Task: estimate the transition-state theory on r2SCAN+rVV10 result for the reaction O-SiCl3* + H2O2 → O-SiCl2(OOH)* + HCl (co-reactant's ligand exchange; following O-H* + SiCl4 → O-SiCl3* + HCl; the grafted Si is bonded to one O of the surface) on α-cristobalite SiO$_2$(101) surface with 4.9 single silanol groups/nm² (1.63 nm² supercell) (remark: this method missed its lab check on barriers).
Answer: log10 of the rate of crossing the barrier in s⁻¹ (from the gas at 1 Torr, per free site, 100 °C) -1.5, log10 of the rate of crossing the barrier in s⁻¹ (from the gas at 1 Torr, per free site, 200 °C) -1.3, log10 of the rate of crossing the barrier in s⁻¹ (from the gas at 1 Torr, per free site, 300 °C) -1.1, log10 of the rate of crossing the barrier in s⁻¹ (from the gas at 1 Torr, per free site, 400 °C) -0.9, log10 of the rate constant of crossing the barrier in s⁻¹ (from the adsorbed state, 100 °C) 0.6 and log10 of the rate constant of crossing the barrier in s⁻¹ (from the adsorbed state, 200 °C) 2.7